First-principles data

1. Al3As2Ga2Sb3 (010) [Cm], 8.5 Å film: DFT (PBE) IP 4.89 eV
2. Ag4LiMg3 [Im-3m], Al-on-Li substitution, 1 in 4: DFT (PBE) DOS near EF (about ±0.4 eV) 0.305 states/eV per atom